Computed values

With DFT-PBEsol, we obtain for S diffusion along the (10-13)[1-210] symmetric tilt grain boundary in hcp Ru (remark: the same calculation in r2SCAN missed its lab check) a migration barrier of the S_Ru–V_Ru complex in the [1-210] direction of 1.69 eV, a migration barrier of the S_Ru–V_Ru complex in the [30-3-2] direction of 3.33 eV, a barrier to sulfur migration by an interstitial or interstitialcy mechanism along [1-210] of 2.12 eV and a barrier to sulfur migration by an interstitial or interstitialcy mechanism along [30-3-2] of 3.67 eV.